{"formula": "h-BN", "sg": "#194", "case": "Al_B defect, net spin moment: 0 μB for charge 0, 1 μB for charge -1", "xc": "r²SCAN", "remark": "one charge is never the lowest (negative U); such energies were too low in their lab check", "optical ionization energy (vertical) for electron detrapping from charge -1 [eV]": 2.08, "E_em^vert (h⁺ capture, initial q = -1) [eV]": 2.71}
{"formula": "reaction Ru(dmpd)2* + O* → Ru(CH3C(CH)CHC(CH2)CH3)(dmpd)* + OH* on Ru(0001) precovered with 7.5 O per nm²", "case": "1.59 nm² cell, dmpd: 2,4-dimethylpentadienyl", "xc": "optB88-vdW//rev-vdW-DF2", "remark": "the same calculation in rev-vdW-DF2 missed its lab check on clean surfaces' barriers", "activation barrier from reactants adsorbed at infinite separation [eV]": 1.33}
{"formula": "cubic C", "sg": "#227", "case": "Pt_C defect, charge -1, spin 3/2, about Td symmetry, nucleus: C with 4 C at 1.54 Å, 4.62 Å from the atom with the most spin, mean of 4 alike", "xc": "HSE", "A(¹³C) principal value (smallest in magnitude) [MHz]": 2.12, "A(¹³C) principal value (second largest in magnitude) [MHz]": 2.12, "largest-magnitude principal value of the ¹³C hyperfine tensor [MHz]": 2.50, "core spin-polarisation contribution to the ¹³C Fermi contact term [MHz]": 0.01}
{"formula": "bare RuAl(110)", "case": "ordered monolayer of the carboxylic acid C12H24O2 (R-COOH → RCOO* + ½ H2, R = undecyl), 3.99 molecules per nm², 1 per cell", "xc": "optB88-vdW on rev-vdW-DF2 geometries", "remark": "this kind of calculation missed its lab check; r2SCAN+rVV10's magnetism here may be an artefact; such changes were mostly too negative; noisy by about 0.05 eV", "work-function modification Δϕ due to the coating [eV]": -0.98}
{"formula": "amorphous Ga-Zn-O with Ga:Zn = 2:1", "case": "Zn atom (with a share of the trapped electrons; neighbours O at 1.91, 2.00 and 2.35 Å; nearest metal Zn at 2.31 Å; 2.58 Å from the defect) at interstitial H (charge -1; as a hydroxyl; nearest metals Ga at 2.5 Å, Zn at 2.5 Å, Zn at 2.5 Å, Zn at 2.6 Å and Ga at 2.7 Å)", "xc": "r²SCAN ΔSCF", "remark": "not checked against measurements; a learned potential made the glass; metals trap two of the electrons; includes a lasting rearrangement of the glass; without the cell's charged background, about 0.2 eV higher per unit of positive charge", "Zn 2p BE shift vs. mean Zn BE of the defect-free film [eV]": -0.61}
{"formula": "bare Re(0001)", "case": "ordered monolayer of the thiol C10H5F17S (R-SH → RS* + ½ H2, R = 1H,1H,2H,2H-perfluorodecyl), 3.81 molecules per nm², 1 per cell", "xc": "optB88-vdW on rev-vdW-DF2 geometries", "remark": "not checked against measurements; noisy by about 0.05 eV", "bare-surface work function Φ_0 [eV]": 5.26}
{"formula": "MoP", "sg": "P-6m2", "case": "dissolved Mg, rich limits set by the pure elements or spontaneous vacancies, ignoring other compounds", "xc": "optB86b-vdW on r²SCAN geometries", "remark": "not checked against measurements", "Q_int (equilibrium, Mo-rich, from the most stable site) [eV]": 5.26, "Q_int (equilibrium, P-rich, from the most stable site) [eV]": 6.63}
{"formula": "single manganese adatom on aluminum (111) subjected to 3% in-plane biaxial compression", "xc": "transition-state theory on PBEsol with r²SCAN+rVV10's prefactor", "remark": "not checked against measurements; only a scale, as the barrier is under 3 kT", "adatom hop rate per path along the easy diffusion direction at 25 °C [s⁻¹]": 5.9e+11, "adatom hop rate per path along the easy diffusion direction at 100 °C [s⁻¹]": 7.7e+11, "adatom hop rate per path along the easy diffusion direction at 250 °C [s⁻¹]": 1e+12, "adatom hop rate per path along the easy diffusion direction at 400 °C [s⁻¹]": 1.2e+12}
{"formula": "gaseous SeOF", "case": "name: fluorooxoselenium", "xc": "G0W0@ωB97X-D3(BJ)//ωB97X-D3(BJ)", "remark": "not checked against measurements", "binding energy of occupied level 7 counted down from the HOMO, degenerate levels counted once [eV]": 16.1, "binding energy of occupied level 8 counted down from the HOMO, degenerate levels counted once [eV]": 16.4, "binding energy of occupied level 9 counted down from the HOMO, degenerate levels counted once [eV]": 17.0, "binding energy of occupied level 10 counted down from the HOMO, degenerate levels counted once [eV]": 21.8, "binding energy of occupied level 11 counted down from the HOMO, degenerate levels counted once [eV]": 22.7, "binding energy of occupied level 12 counted down from the HOMO, degenerate levels counted once [eV]": 31.1}
{"formula": "zinc-blende Si0.5Ge0.5", "case": "(H_i + V_Ge) complex, ordered alloy, total magnetic moment 1 μB for q = 0 and 0 μB for q = -1", "xc": "r²SCAN", "remark": "the same atoms are lower as another defect; the spin is unsure; a lower electronic state was found; such values missed their lab check", "effective phonon energy ħΩ in charge state 0, along the 0/-1 configuration coordinate [meV]": 13, "relaxation energy in charge state -1, from the equilibrium geometry of charge state 0 [eV]": 0.29, "Huang-Rhys parameter for charge state -1, from the relaxed geometry of charge state 0": 21, "effective phonon energy ħΩ in charge state -1, along the 0/-1 configuration coordinate [meV]": 14}
{"formula": "wurtzite BeO", "sg": "#186", "case": "(F_O + B_Be) complex, charge-state-specific ground-state geometry", "xc": "DD-r²SCAN", "remark": "not checked against measurements", "relaxation volume in charge state -1 with the Fermi level at the valence band maximum [Å^3]": 10.4, "relaxation volume for q = -1, E_F at the CBM [Å^3]": 2.3, "slope of defect formation energy vs. (001) biaxial tensile strain, charge state -1, Fermi level at VBM [meV/%]": -351, "lowest slope of formation energy vs. tensile strain among defect orientations, uniaxial stress along [100], charge -1, Fermi level at the valence band maximum [meV/%]": -153, "max. dE_f/dε over orientations (uniaxial stress ∥ [100], tensile ε > 0, q = -1, E_F = E_VBM) [meV/%]": -95}
{"formula": "F⁻-mediated splitting of SiF3-OSiH3 (SiO2 model cluster) at its Si–O bond under aqueous conditions", "case": "with 4 extra explicit water molecules and 1 M etchant, via an associative route", "xc": "ωB97M-V/C-PCM//B3LYP-D4", "remark": "this method missed its lab check; the change with temperature is unreliable", "log10 of the Eyring rate constant per bond (s⁻¹) at 80 °C and 1 M etchant": 7.0}